Calculated properties

tetragonal B2H8K7Rb2 (I-4m2); r2SCAN; phonon-limited resistivity at 300 K: 11.2 μΩ cm
tetragonal Sb2Ti (I4/mcm); PBEsol; phonon-limited resistivity at 300 K: 44.0 μΩ cm
monoclinic NiO3Y (C2/m); r2SCAN+U; formation energy: -2.46 eV per atom
NaEr2Hg6 (P6/mmm); r2SCAN; formation energy: -0.38 eV per atom